Calculated properties

Li2FrAs, (010) slab, thickness t ≈ 14 Å (ordered-cell indices), Ag substitution at the outermost Li sites | GGA-PBEsol | CBM depth below vacuum: 2.70 eV
WVNb2 (110) surface (Fm-3m), d_slab = 9.0 Å | HSE | calculated band gap: 0.00 eV
CdHg4STe4 (Imm2) | PET-OMat-S (machine-learned potential) | shear modulus (VRH average): 13.47 GPa | aggregate Young's modulus Y (VRH): 35.89 GPa | Poisson's ratio (Hill): 0.332 | longitudinal wave velocity of the polycrystalline aggregate: 2.765 km/s | transverse sound velocity vt of the polycrystalline aggregate: 1.387 km/s | Debye temperature (elastic): 142.2 K
NbHf2C3 (P-3m1), niobium-site titanium (Ti_Nb), substitution level 1/4 | r2SCAN+rVV10+SOC | mean density of states in a window of roughly ±0.4 eV centred on EF: 0.220 states/eV per atom
Ti2Nb4TaC7 (R-3m) | MACE-MPA-0 (machine-learned potential) | heat of formation: -0.66 eV per atom
Al8Cu3Co4Ir (Pmm2), copper-site palladium (Pd_Cu) (next to 8 Al, 5 Cu and 1 Ir), substitution level 1/6 | PET-OMat-S (machine-learned potential) | substitution energy E_sub: -1.33 eV
Hf2ScNb5C8 (P1), close pair | HSE | mean density of states in a window of roughly ±0.4 eV centred on EF: 0.237 states/eV per atom
AuY2 (001) surface (Pnma), d_slab = 13.3 Å | GGA-PBEsol | mean density of states in a window of roughly ±0.2 eV centred on EF: 1.096 states/eV per atom